First-principles data

* La on the Al site at the 180° domain boundary on the (10-10) plane in wurtzite AlN, the zigzag inversion boundary IDB*, charge 0, one defect per 185 Å² of wall: r²SCAN+rVV10 shortest bond length of La at its most favorable position at the domain wall 2.27 Å, Bader atomic charge of La in the minimum-energy configuration at the domain wall 1.80 e, minimum La bond length in the lower-energy domain 2.27 Å, Bader charge on La in the energetically favoured domain 1.80 e